Simulation summary

[r2SCAN meta-GGA] a Si dangling bond (backed by three O) near the interface of SiO2 on Si(001) (model 2), 2.6 Å into the amorphous SiO2 from interface 1, total charge 0, reaction: Si• + H2O → Si-OH + H (remark: one path at one site in one model; not checked against measurements): forward barrier height = 0.98 eV, activation energy for the reverse reaction, Ea,r = 1.39 eV, ΔE = E_final − E_initial = -0.40 eV
[r2SCAN+rVV10] undercoordinated C atom with three Si neighbours near the interface of 4H-SiC/SiO2 on the polar faces of the 4H-SiC, 0.8 Å into the 4H-SiC from interface 2, the C face, (000-1), of 4H-SiC against SiO2, total charge 0, reaction: C• + NH3 → C-NH2 + H (remark: one path at one site in one model; not checked against measurements): forward barrier height = 3.29 eV, activation energy for the reverse reaction, Ea,r = 0.89 eV, ΔE = E_final − E_initial = 2.40 eV